optB88-vdW//rev-vdW-DF2 run on CH3N(CH2)CH3(ads) → CH3N(CH)CH3(ads) + H(ads) on Al/Cu-terminated θ-CuAl2(101) (remark: not checked against measurements) finished: reaction energy (each species adsorbed separately) = 0.55 eV
PBE0-D3(BJ) on r2SCAN+rVV10 geometries run on amorphous HfAl2O5, reaction Hf-O + H2 → Hf-H + H-O of one molecule with one Hf-O bond, at one 2.11 Å bond picked as typical, with the attacked Hf bonded to 7 O, and the leaving O to 2 Al and 1 Hf at angles of 100° and 101° to the bond (remark: the same calculation in r2SCAN+rVV10 missed its lab check on reaction energies; a learned potential made the glass; other bonds change too; the search is unsure in glasses with a metal; the attacked bond doesn't fully break) finished: reaction energy (from the free gas and the empty glass, negative if favourable) = 2.07 eV
rev-vdW-DF2 run on reaction Ni(CH3N(CH3)CH2C(CH3)O)(dmap)* → Ni(dmap)* + CH3N(CH3)CH2C(CH3)O* on Ni/Si-terminated NiSi(010) (axes b < a < c), dmap: 1-dimethylamino-2-propoxide (remark: this method puts whole depositions too far uphill) finished: reaction energy (each species adsorbed separately) = -2.19 eV
rev-vdW-DF2 run on Si2H6* → 2 SiH3* step on MoSi2(112) (tetragonal, Si-terminated) at an Br precoverage of 6.5 atoms per nm², 1.24 nm² cell (remark: not checked against measurements; the surface itself rearranges; the layer rearranges into a higher form than its reference, and a lower one may exist; the layer has a lower arrangement that the search missed) finished: reaction energy (each species adsorbed separately) = 0.12 eV